| compound | case | theory | result |
|---|---|---|---|
| GaCl adsorbed on silanol-terminated α-cristobalite SiO₂(101), 4.9 single (non-geminal) silanols per nm² | coverage 0.61 × 10¹⁴ cm⁻², molecular state | r2SCAN+rVV10 | net Bader charge on the adsorbate 0.03 e; vacuum level shift on adsorption 0.29 eV |
| CCHCHCHC adsorbate on the Si termination of hexagonal MoSi₂(10-11) | - | rev-vdW-DF2 | net Bader charge on the adsorbate -2.93 e; work function change on adsorption (one adsorbate per 1.07 nm²) -0.43 eV; highest harmonic wavenumber of the adsorbate 3080 cm-1 |